Calculated properties

a mean-field microkinetic model on RPBE//rev-vdW-DF2 (worse than guessing on published processes) gives the thermal Ir ALD process (precursor: 1-ethylcyclopentadienyl-1,3-cyclohexadieneiridium(I), reactant: CH3CH2OH, substrate: Ir(111)) (doses: 10 Pa for 2 s then 100 Pa for 10 s, with 5 s purges, chd: 1,3-cyclohexadiene) (remark: this model missed its lab check; the model has no sink for the precursor's carbon, so any that stays limits growth; no growth of Ir; that may be false, as this functional puts deposition too far uphill) a net areal density of Ir atoms added per cycle at 100 °C of 0.00 atoms/nm², a net areal density of Ir atoms added per cycle at 200 °C of 0.00 atoms/nm², a net areal density of Ir atoms added per cycle at 300 °C of 0.00 atoms/nm² and a net areal density of Ir atoms added per cycle at 400 °C of 0.00 atoms/nm². a mean-field microkinetic model on rev-vdW-DF2 (worse than guessing on published processes) gives IrSi deposition on the Si-terminated (011) face of IrSi (indexed with b < a < c) by thermal ALD with successive exposures to Ir(CH2CHCH2)(CO)3, SiCl4 and H2 (doses: 10 Pa for 2 s then 100 Pa for 10 s then 100 Pa for 10 s, with 5 s purges) (remark: this model missed its lab check; growth from the precursor alone may be false; the model has no sink for the precursor's carbon, so any that stays limits growth; no growth of IrSi; that may be false, as this functional puts deposition too far uphill; not yet steady) a net areal density of Ir atoms added per cycle at 200 °C of 0.084 atoms/nm² and a net areal density of Si atoms added per cycle at 200 °C of 0.0054 atoms/nm².